According to r2SCAN meta-GGA, Tc incorporated on the Ga sublattice in β-gallium(III) oxide (Ga site surrounded by 6 O atoms averaging 2.00 Å away, m_tot(q = +3) = 1 μB, m_tot(q = +2) = 2 μB, q = +3 not in its ground-state configuration) (remark: one charge would lose its carrier to a band; the host also self-traps holes; from an extrapolated curve; such barriers missed their lab check, and real ones can be far lower) has a Marcus capture barrier (hole capture at charge +2) of 0.34 eV.
According to r2SCAN meta-GGA, Ge incorporated on the Ru sublattice in ruthenium aluminide in Pm-3m (element-rich limits at μi = μi(pure element) or where a vacancy formation energy reaches zero, other compounds neglected) (remark: not checked against measurements) has a solution energy (Ru-rich, Ge from bulk Ge) of 0.87 eV and a solution energy (Al-rich, Ge from bulk Ge) of -0.56 eV.
According to HSE06 ΔSCF on r²SCAN geometries, an O atom (neighbours Ga at 1.93 Å (which has 5 O), Zn at 1.93 Å (5 O), Zn at 1.96 Å (3 O), In at 2.54 Å (6 O); 2.88 Å from the defect) at interstitial H (charge -1; as H on metal; nearest metals Zn at 1.6 Å, Zn at 1.7 Å, In at 3.2 Å, In at 3.2 Å and Ga at 3.3 Å) in InGaZnO₄ with an amorphous structure (remark: not checked against measurements; a learned potential made the glass; usually not the lowest form at this charge; without the cell's charged background, about 0.2 eV higher per unit of positive charge) has a core-level O 1s binding-energy shift (relative to its element's mean in the defect-free film) of -0.35 eV.
According to optB88-vdW//rev-vdW-DF2, the dissociation of adsorbed cyclo[CH(O)CHCHCHCHCH] into adsorbed C₆H₆ and O on the Ru(10-11) surface (remark: not checked against measurements) has a reaction energy (each species adsorbed separately) of -1.09 eV.
According to HSE06 on r²SCAN+rVV10 geometries, N_O at the 180° domain wall on (100) in polar orthorhombic ZrO₂ (space group Pca2_1) (tetragonal mode preserved across the wall, polar layers in registry, charge state -1, defect at (0.25, 0.75, 0.25) in the nonpolar parent cell, 3-fold coordinated O site, one defect per 51 Å² of wall) (remark: not checked against measurements; uncorrected for its images' field, which can attract the wall) has a size of its energy difference between the two domains of 0.001 eV.
At the HISS level, F in an interstitial position complexed with an Au substitutional in silicon (M_tot = 1 μ_B at q = +1, M_tot = 2 μ_B at q = 0) (remark: it has rearranged away from the named sites; the spin is unsure; from an extrapolated curve; such barriers missed their lab check, and real ones can be far lower) shows a classical capture barrier from the configuration-coordinate curves (electron capture at charge +1) of 2.45 eV and a classical capture barrier from the configuration-coordinate curves (hole capture at charge 0) of 0.25 eV.
According to RPBE//rev-vdW-DF2, CHC adsorbed on Rh(211) precovered with 5.6 O per nm² (1.07 nm² cell) (remark: the same calculation in rev-vdW-DF2 missed its lab check on clean surfaces; the search may have missed a lower arrangement of the layer) has a formation energy (against CH4(g) and H2(g)) of 2.76 eV and a change in adsorption energy from the clean surface (positive if weaker) of 0.49 eV.
According to HSE06 hybrid DFT, a near-interfacial (V_O + 2 H) defect in the a-Al₂O₃/bixbyite In₂O₃(001) heterostructure (in the amorphous Al₂O₃, 5.2 Å away from interface 1) (remark: one site in one model; the passivant doesn't stay bonded at the defect; includes a wider rearrangement of the stack; this method missed its lab check) has a transition level above valence band of bixbyite In2O3 (+4/+2) of 2.44 eV.
According to transition-state theory on optB88-vdW//r²SCAN+rVV10 (no better than guessing on published processes), the initial uptake of bis(tert-butylimido)bis(dimethylamido)molybdenum after the inhibitor butanal (100 Pa; a full layer wherever it stays) on bare Mo(110) versus amorphous SiO2 with 4.1 OH per nm² (precursor at 10 Pa) (remark: r2SCAN+rVV10 missed its lab check on sticking probabilities; first steps on ideal surfaces, not a film's selectivity; one patch of a glass that a learned potential made; the slab has a lower form; this approach missed its lab check on selectivity; uptake on Mo(110) may be too low; uptake on SiO2 may be too high) has a log10 of the uptake rate on Mo(110) over that on SiO2 (150 °C) of -58.9, a log10 of the uptake rate on Mo(110) over that on SiO2 (250 °C) of -49.8 and a log10 of the uptake rate on Mo(110) over that on SiO2 (350 °C) of -43.6.
At the DFT (PBEsol) level, molybdenum in Im-3m (constant hydrostatic P = −2 GPa, tension ∥ [100], other σij relaxed, σ and ε referenced to the state under P alone) shows a true tensile stress (at 1% tensile strain) of 3.94 GPa, a true tensile stress (at 2.5% tensile strain) of 9.45 GPa, a true tensile stress (at 5% tensile strain) of 17.3 GPa, a true tensile stress (at 7.5% tensile strain) of 23.6 GPa, a true tensile stress (at 10% tensile strain) of 27.9 GPa and a true tensile stress (at 11.2% tensile strain) of 29.1 GPa.
According to ωB97X-D3(BJ), gas-phase protolytic ligand exchange between NbF₅ and (CH₃)₂NNH₂ forming Nb(CH₃N(CH₃)NH)F₄ and HF has an activation entropy at 298 K and 1 bar (from separated reactants, singlet path) of -182.8 J/(mol K) and a zero-point contribution to the activation enthalpy (from separated reactants, singlet path) of -5.1 kJ/mol.
According to transition-state theory on r²SCAN+rVV10, (cyclopentadienyl)tris(dimethylamido)hafnium adsorbed on a full inhibitor layer of butyl(dimethylamino)dimethylsilane (bound by SiMe2(nBu)(NMe2) + H* → SiC6H15* + C2H7N; 2.5 per nm²) on a-HfO₂ (6.7 OH/nm²) (surface cell area 1.19 nm²) (remark: not checked against measurements; one patch of a glass that a learned potential made; with estimated vibrations) has a Arrhenius activation energy of molecular desorption (250 °C) of 0.64 eV, a log10 of the prefactor of molecular desorption in s⁻¹ (250 °C) of 19.1, a log10 of the rate constant of molecular desorption in s⁻¹ (150 °C) of 11.5 and a log10 of the rate constant of molecular desorption in s⁻¹ (250 °C) of 13.0.
According to r²SCAN+rVV10//rev-vdW-DF2, the surface reaction CH₂N(CH)CHC* → CH₂N(C)CHC* + H* on the Ni-terminated δ-Ni₂Si(100) surface (axes b < a < c) (remark: not checked against measurements) has a reaction energy (each species adsorbed separately) of 0.39 eV.
According to HSE06//r²SCAN+rVV10, the reaction HCl(g) → HCl(surface, split or whole) on initially clean anatase TiO₂(101) after adsorption of 0.9 HCl/nm² (1.16 nm² supercell) (remark: not checked against measurements) has a mean reaction energy (from zero up to this coverage) of -0.79 eV.
According to RPBE, zirconium dioxide in P4₂/nmc (tetragonal structure, in tension along [001], other stresses relaxed) has a true tensile stress (at 1% tensile strain) of 1.79 GPa and a true tensile stress (at 2.5% tensile strain) of 4.11 GPa.
According to scalar-relativistic PBE0, an isolated Mn⁰–In⁰ atom pair (head-on approach along the lowest potential curve found, at the stated c.m. energy) (remark: not checked against measurements) has a distance of closest approach (at 1000 eV) of 0.609 Å and a distance of closest approach (at 3000 eV) of 0.4317 Å.